* trigonal ErCu2ScTe4 (#156): r2SCAN+rVV10 density ρ 6.68 g/cc, energy above the convex hull of competing phases 36 meV/atom
* tetragonal BaPd5As2 (#139): r²SCAN heat of formation -0.3 eV per atom
* Ca2Ta2O7 (Fd-3m), interstitial Cu: the study of a defect (r2SCAN, against HSE06's band edges, with one trapped carrier's self-interaction removed) defect formation energy at mid-gap under the most favorable growth conditions 2.14 eV, formation energy of interstitial Cu at mid-gap, referenced to elemental Cu 2.14 eV
* tetragonal Fe4Zn5 (#139), (100) face: r²SCAN electron work function 3.8 eV
* rhombohedral CeZnPO (#166): r²SCAN largest atom-resolved magnetic moment 0.90 μB, magnetization 0.00 T, energy of the lowest non-ferromagnetic order relative to the ferromagnetic state -4 meV per magnetic atom
* CsNdO2 (P63/mmc): HSE06 (remark: 4f levels left out) calculated E_gap 4.2 eV
* rhombohedral Sc4As3S (#166), (01-18) face: r²SCAN γ_surf 0.7 J m-2
* Hf2MoC3 (P-3m1), interstitial Se: r²SCAN (remark: with one C atom pushed out of its site, with the framework broken) single-atom selenium binding energy in the host -3.42 eV
* monoclinic Cu2CdIn2Se5 (#8): HSE06 calculated E_gap 0.6 eV
* Pt3Si4 (C2/m), (20-3) surface: r²SCAN electron work function 4.8 eV
* orthorhombic Sc4PS2 (#63), (001) face: r2SCAN+rVV10 γ_surf 1.3 J m-2
* orthorhombic HgSnSe (#67): HSE06+D3 heat of formation -0.3 eV per atom
* zinc-blende BeSe (F-43m): TDDFT on the F centre (PBE0, in an embedded cluster) mean F-center absorption energy (TDDFT) 2.62 eV, position of the lowest-energy component of the F-center band from time-dependent DFT 2.62 eV, splitting of the F-center band components at the TD-DFT level 0.00 eV
* tetrarooseveltite (BiAsO4): the study of doping limits (r2SCAN+rVV10, against HSE06's band edges) E_CBM − E_pin for n-type doping 0.92 eV, VBM-referenced Fermi energy at the hole-doping limit 1.07 eV
* triclinic Cu4Mo5O17 (#2): the study of doping limits (r2SCAN, against HSE06's band edges) E_CBM − E_pin for n-type doping 0.692 eV
* hexagonal LaRu3B2 (#191): LDA density ρ 9.84 g/cc, energy above the convex hull of competing phases 0 meV/atom, Fermi-level density of states 0.60 per eV per atom